At the r2SCAN+rVV10//rev-vdW-DF2 level, the reaction MoO2(acac)2* → MoO(acac)2* + O* on Mo(321) (acac: acetylacetonate) (remark: the same calculation in rev-vdW-DF2 missed its lab check; the barrier may be far too high, as the path may not begin at the reactant's lowest pose) shows an Ea from the adsorbed reactant of 1.66 eV and a transition-state energy relative to the gas-phase reactant of -5.97 eV. According to RPBE//rev-vdW-DF2, C₂H₂(a) → 2 CH(a) over Ir(211) has an Ea from the adsorbed reactant of 1.09 eV and a transition-state energy relative to the gas-phase reactant of -1.47 eV. According to rev-vdW-DF2, the fragmentation Ta(HBr)(NH₂)Br₄(a) → Ta(NH₂)Br₄(a) + HBr(a) on (101̄1)-oriented ε-TaN with nitrogen termination (remark: this method missed its lab check; only an estimate, as no saddle converged; a reactant or product has no intact minimum; further bonds break past the saddle) has an Ea from the adsorbed reactant of 0.00 eV. According to RPBE//rev-vdW-DF2, N₂H₄* → NH₂NH* + H* on Rh(111) precovered with 7.9 NH/nm² (slab area 1.01 × 10⁻¹⁴ cm² per cell) (remark: the layer rearranges into a higher form than its reference, and a lower one may exist; the reactant is unbound in this method, so this means little) has an Ea from the adsorbed reactant of 1.37 eV. At the r2SCAN+rVV10//rev-vdW-DF2 level, CHC(ads) → CH(ads) + C(ads) on mixed-terminated (Co/Si) CoSi(100) (remark: the same calculation in rev-vdW-DF2 missed its lab check; the slab's lower magnetic state isn't used) shows an Ea from the adsorbed reactant of 1.49 eV. At the rev-vdW-DF2 level, the reaction cyclo[CH(O)CHCHCHCH]* → cyclo[CCH(O)CHCHCH]* + H* on Ru(10-15) (remark: this method missed its lab check) shows an Ea from the adsorbed reactant of 0.52 eV. According to RPBE//rev-vdW-DF2, the reaction COH* → OH* + C* on Ni/Si-terminated NiSi(111) has an Ea from the adsorbed reactant of 0.47 eV. According to r2SCAN+rVV10//rev-vdW-DF2, the surface reaction cyclo[CCCHCHCHCH]* → cyclo[CCCCHCHCH]* + H* over the Al-terminated (110) plane of Al₃Ti (remark: the same calculation in rev-vdW-DF2 missed its lab check) has an Ea from the adsorbed reactant of 1.66 eV. According to optB88-vdW//rev-vdW-DF2, TiBr* decomposition to Ti* and Br* over the silicon-terminated (021) facet of C49 TiSi₂ (indexed with a < c < b) (remark: the same calculation in rev-vdW-DF2 missed its lab check; the surface itself rearranges) has an Ea from the adsorbed reactant of 1.04 eV. At the rev-vdW-DF2 level, Co(CH₂CHCH)* dissociation to Co* + CH₂CHCH* over Si-terminated CoSi₂(111) (remark: this method missed its lab check; the barrier may be too low, as DFT didn't follow the whole path) shows an Ea from the adsorbed reactant of 0.71 eV. According to rev-vdW-DF2, the reaction C2H5* → CH3* + CH2* on Si-terminated tetragonal MoSi2(112) (remark: this method missed its lab check) has an Ea from the adsorbed reactant of 2.50 eV. According to r2SCAN+rVV10//rev-vdW-DF2, the elementary step AlFI₃* → AlI₃* + F* at the Al/Ir-terminated (110) surface of IrAl (remark: the same calculation in rev-vdW-DF2 missed its lab check; a bond is so stretched that an adsorbate may be little more than its pieces; the barrier may be far too high, as the path may not begin at the reactant's lowest pose; only an estimate, as no saddle converged) has an Ea from the adsorbed reactant of 1.83 eV. At the RPBE//rev-vdW-DF2 level, the reaction CH3NCCH2* → CH3N* + CH2C* on Al/Sc-terminated Al3Sc(111) shows an Ea from the adsorbed reactant of 1.11 eV and a transition-state energy relative to the gas-phase reactant of -0.29 eV. At the rev-vdW-DF2 level, *CHNH₂ → *CNH₂ + *H over Cu(111) (remark: this method missed its lab check) shows an Ea from the adsorbed reactant of 0.81 eV. According to optB88-vdW//rev-vdW-DF2, the reaction Ni(Cp)* → Ni(cyclo[CCHCHCHCH])* + H* on Al/Ni-terminated NiAl(110) precovered with 1.8 Ni(Cp) per nm² (slab area 1.64 × 10⁻¹⁴ cm² per cell) (remark: the same calculation in rev-vdW-DF2 missed its lab check on clean surfaces' barriers) has an Ea from the adsorbed reactant of 1.95 eV and a reverse barrier referenced to the products adsorbed separately of 1.02 eV. At the RPBE//rev-vdW-DF2 level, the elementary step COH* → CO* + H* at the Al/Rh-terminated (110) surface of RhAl shows an Ea from the adsorbed reactant of 0.88 eV. At the r2SCAN+rVV10//rev-vdW-DF2 level, the reaction Mo(N(CH3)2)3N* → Mo(N(CH3)2)2N* + N(CH3)2* on Mo/N-terminated β-Mo2N(001) (remark: the same calculation in rev-vdW-DF2 missed its lab check) shows an Ea from the adsorbed reactant of 0.70 eV. According to RPBE//rev-vdW-DF2, the elementary step Al(iPr-MeAMD)Cl₂* → AlCl₂* + iPr-MeAMD* over CoAl(110) with mixed Al/Co termination (iPr-amd: N,N'-diisopropylacetamidinate) (remark: the program warned about an electronic state; the reactant is unbound in this method, so this means little) has an Ea from the adsorbed reactant of 0.03 eV. According to r2SCAN+rVV10//rev-vdW-DF2, the reaction CHCHCHCHCHC* → CHCHCH* + CHCHC* on N/Ti-terminated TiN(100) (remark: the same calculation in rev-vdW-DF2 missed its lab check; the saddle has no imaginary mode on a rigid slab) has an Ea from the adsorbed reactant of 1.84 eV.